First-principles data

InGaAlN3 (P3m1), (11-20)-oriented surface, 8.1 Å film; PBEsol; ionization potential (IP): 5.31 eV
NaBiS2 (R-3m), (11-20)-oriented surface, 8.0 Å film; PBE+D3(BJ); ionization potential (IP): 4.79 eV
low cristobalite (SiO2), (001)-oriented surface, 10.7 Å film; PBE; ionization potential (IP): 8.11 eV [observed: SiO2 (amorphous): ionisation energy = 9.4 eV]
GaAl2N3, film, in (010) orientation,, about 14 Å thick ({110} on the underlying cubic axes), with In for the outermost Al; PBEsol; ionization potential (IP): 4.59 eV
Al2TeSe, neutral Te vacancy in a sheet, 36-atom cell; PBE (remark: doubtful); ionization potential (IP): 5.30 eV
β-GaAlO3 (C2/m), (100)-oriented surface, 11.8 Å film; PBEsol; ionization potential (IP): 6.91 eV
W4TeS7, 2D slab; RPBE (remark: doubtful); ionization potential (IP): 5.51 eV
CdSnP2 chalcopyrite, (110)-oriented surface, 4.2 Å film; HSE06@PBE; ionization potential (IP): 5.97 eV
Hg2SeTe (R3m), (11-20)-oriented surface, 9.1 Å film; r2SCAN; ionization potential (IP): 5.31 eV
CdGeN2 (P3m1), (11-20)-oriented surface, 4.9 Å film; PBEsol; ionization potential (IP): 5.37 eV
Cd2ZnTe3 (Imm2), (100)-oriented surface, 6.7 Å film; HSE06@PBE; ionization potential (IP): 5.70 eV
Mg2PCl (P3m1), (11-20)-oriented surface, 9.9 Å film; TPSS; ionization potential (IP): 5.06 eV